{"compound": "S", "space_group": "P3121", "method": "PBE+D3(BJ)", "lowest optical-branch frequency at the BZ center (negative for an imaginary mode) [cm^-1]": 144.6}